With MACE-MPA-0 (machine-learned potential), we obtain for TiSn2GeO8 (P-1, No. 2) a formation enthalpy of -2.12 eV/atom.

Calculations on GeBiSbSe4 (R3m, No. 160) with LDA yield a formation enthalpy of -0.30 eV/atom.

With MACE-MPA-0 (machine-learned potential), we obtain for Zn4TeSeO2 (P-42m, No. 111) a formation enthalpy of -0.88 eV/atom.

With PET-OMAD-S (machine-learned potential), we obtain for HfZr (R-3m, No. 166) a formation enthalpy of 0.05 eV/atom.

With LDA, we obtain for spinel Ge3N4 (remark: doubtful: it includes the strain energy of another functional's geometry) a formation enthalpy of -0.42 eV/atom. Measurements on Ge3N4 (phase not stated) find a formation enthalpy of -15.7 kcal/mol, or -0.0973 eV/atom (298 K).

Calculations on ZrTi2SnS8 (P2, No. 3) with rev-vdW-DF2 yield a formation enthalpy of -1.23 eV/atom.

With LDA, we obtain for ScGaAlInO6 (R3, No. 146) a formation enthalpy of -2.80 eV/atom.

Calculations on CrFeRh2 (Pmmm, No. 47) with LDA (remark: doubtful: it includes the strain energy of another functional's geometry) yield a formation enthalpy of -0.04 eV/atom.